At the SG4 level, gallium substituting for silicon (Ga_Si) in monoclinic Y2Fe2CSi2 (C2/m) (1/8 substitution) shows a DOS within ~0.4 eV of EF of 0.483 states/eV per atom.
According to OFR2, tetragonal Sr8Mg4In12Al15Cd (I-4m2) has a DOS within ~0.4 eV of EF of 0.273 states/eV per atom.
According to rev-vdW-DF2, cubic PtIn2 (Fm-3m) has a DOS within ~0.4 eV of EF of 0.403 states/eV per atom.
At the MGGAC level, a neutral Ca vacancy in Ca2RhPt3 (R-3m) (24-atom cell) shows a DOS within ~0.4 eV of EF of 0.457 states/eV per atom.